[RPBE ΔSCF on r2SCAN+rVV10 geometries] bare Ru(0001), surface Ru atom (bonded to 9 Ru, and to Al and C of the adsorbate; 0.1 Å above the adsorbate-free surface's top heavy atom; one of 2 alike) beside intact adsorbed AlHMe2, coverage 0.99 per nm² (remark: its lab check passed, but had no case like this; at best metastable, as a reacted form is lower): ruthenium 3d5/2 electron binding energy below the Fermi level after calibration against a single experimental peak = 279.69 eV, EB(Ru 3d5/2) − EB(substrate Ru 3d5/2) = -0.30 eV